Simulation summary

Compound  Space group  System  Functional  Result
CsCl-type rhodium aluminide  -  -  DFT-LDA  DOS near E<sub>F</sub> (about ±0.2 eV) 0.273 states/eV per atom; ⟨v<sub>F</sub>⟩ 5.625 10⁵ m/s
NiCu3Al4  P4/mmm  +1.5% biaxial strain in the (110) plane  DFT-LDA  DOS near E<sub>F</sub> (about ±0.2 eV) 0.253 states/eV per atom
B2 RuAl  Pm-3m  -  LAK  DOS near E<sub>F</sub> (about ±0.2 eV) 0.779 states/eV per atom; ⟨v<sub>F</sub>⟩ 5.678 10⁵ m/s
LiAg<sub>3</sub>  I4/mmm  +1% equibiaxial strain in (001)  GGA-PBE  DOS near E<sub>F</sub> (about ±0.2 eV) 0.290 states/eV per atom; ⟨v<sub>F</sub>⟩ 10.84 10⁵ m/s; strain-induced change in total energy 0.684 meV/atom; mean in-plane stress σ<sub>∥</sub> (positive = tensile) 0.471 GPa
Ti<sub>2</sub>MoCu<sub>3</sub>  P3m1  P = 15 GPa  GGA-PBEsol  DOS near E<sub>F</sub> (about ±0.2 eV) 0.892 states/eV per atom
ScB4As5  R3m  -  DFT-LDA  DOS near E<sub>F</sub> (about ±0.2 eV) 0.398 states/eV per atom
ScVCd  I4mm  -  GGA-PBEsol  DOS near E<sub>F</sub> (about ±0.2 eV) 0.769 states/eV per atom; ⟨v<sub>F</sub>⟩ 2.524 10⁵ m/s
D022 tantalum trialuminide  I4/mmm  -  BLYP  DOS near E<sub>F</sub> (about ±0.2 eV) 0.160 states/eV per atom; ⟨v<sub>F</sub>⟩ 3.293 10⁵ m/s